[r2SCAN meta-GGA] ZnInON (Pca2₁, no. 29): theoretical density = 6.38 g/cm^3, E_hull (compound itself excluded from the hull) = 33 meV atom⁻¹, atomization energy per atom = 3.71 eV/atom
[r2SCAN meta-GGA] ScZrNi (Fmmm, no. 69): theoretical density = 5.86 g/cm^3, E_hull (compound itself excluded from the hull) = 91 meV atom⁻¹, atomization energy per atom = 5.06 eV/atom, density of states at the Fermi energy = 1.06 per eV per atom
[r2SCAN meta-GGA] CsAl(CN₂)₂ (I4̄2d, no. 122): theoretical density = 2.28 g/cm^3, E_hull (compound itself excluded from the hull) = -19 meV atom⁻¹, atomization energy per atom = 5.45 eV/atom
[r²SCAN+rVV10] NaSrHgBi (F4̄3m, no. 216): theoretical density = 7.20 g/cm^3, E_hull (compound itself excluded from the hull) = -5 meV atom⁻¹, atomization energy per atom = 2.30 eV/atom
[r²SCAN+rVV10] SrGe₅(P₂Se₆)₃ (Pc, no. 7): theoretical density = 4.48 g/cm^3, E_hull (compound itself excluded from the hull) = 51 meV atom⁻¹, atomization energy per atom = 3.39 eV/atom
[r2SCAN meta-GGA] PdGe₂ (Fm3̄m, no. 225): theoretical density = 7.69 g/cm^3, E_hull (compound itself excluded from the hull) = 150 meV atom⁻¹, atomization energy per atom = 4.08 eV/atom, density of states at the Fermi energy = 0.34 per eV per atom
[r2SCAN meta-GGA] Nb₅C₄O (R3̄m, no. 166): theoretical density = 7.74 g/cm^3, E_hull (compound itself excluded from the hull) = 117 meV atom⁻¹, atomization energy per atom = 7.43 eV/atom, density of states at the Fermi energy = 0.47 per eV per atom
[r2SCAN meta-GGA] KRuH₃ (P6₃/mmc, no. 194): theoretical density = 3.44 g/cm^3, atomization energy per atom = 2.98 eV/atom
[r²SCAN+rVV10] Ba₃PdO₄ (Pnma, no. 62): theoretical density = 6.78 g/cm^3, E_hull (compound itself excluded from the hull) = 61 meV atom⁻¹, atomization energy per atom = 5.15 eV/atom
[r²SCAN+rVV10] Na₄AgAlTe₄ (Pbca, no. 61): theoretical density = 3.83 g/cm^3, E_hull (compound itself excluded from the hull) = 57 meV atom⁻¹, atomization energy per atom = 2.95 eV/atom
[r2SCAN meta-GGA] Si₁₀C₉ (C222, no. 21): theoretical density = 3.12 g/cm^3, E_hull (compound itself excluded from the hull) = 46 meV atom⁻¹, atomization energy per atom = 6.30 eV/atom
[r2SCAN meta-GGA] CaSi₂B₂O₈ (P3̄, no. 147): theoretical density = 2.93 g/cm^3, E_hull (compound itself excluded from the hull) = 19 meV atom⁻¹, atomization energy per atom = 6.55 eV/atom; vs lab value: CaSi2B2O8 (danburite, Pnma): density = 3 g/cm³ (single crystal)
[r2SCAN meta-GGA] Sc₂TiB₄S (P6̄m2, no. 187): theoretical density = 3.98 g/cm^3, E_hull (compound itself excluded from the hull) = 101 meV atom⁻¹, atomization energy per atom = 6.24 eV/atom, density of states at the Fermi energy = 0.28 per eV per atom
[DFT (PBEsol)] MgCu4As2 (P42/mnm): theoretical density = 6.98 g/cm^3, E_hull (compound itself excluded from the hull) = 37 meV atom⁻¹, density of states at the Fermi energy = 0.19 per eV per atom
[r2SCAN meta-GGA] CsIn₅(TeO₃)₄I₄Br₄ (P1, no. 1): theoretical density = 4.83 g/cm^3, E_hull (compound itself excluded from the hull) = 15 meV atom⁻¹, atomization energy per atom = 3.46 eV/atom
[DFT (PBEsol)] rock salt YTe: theoretical density = 6.40 g/cm^3, density of states at the Fermi energy = 0.57 per eV per atom